| Compound | Symmetry | Case | Functional | Result |
|---|---|---|---|---|
| NaLaSn2(P2S6)2 | P1 | no spin | r²SCAN | formation energy -0.77 eV atom⁻¹ |
| MgMnGe | Pnma | double counting: fixed, bands: r2scan, kelvin: 600 | r²SCAN+DMFT at 600 K with a fixed double counting, paramagnetic, with an assumed rate for phonons | dc resistivity ρ at T = 600 K (DMFT) 294 μΩ-cm; S(600 K) from paramagnetic DMFT -9 μV/K |